First-principles data

At the DD-PBE0 level, F_O in a-InGaZnO4 (at an O site originally bonded to Ga at 1.93 Å, Zn at 1.95 Å, Ga at 1.97 Å, Fermi level at the conduction band minimum, against ½F2 and ½O2) (remark: a learned potential made the glass; not checked against measurements; one site in one model) shows a formation energy (charge +1) of -1.32 eV.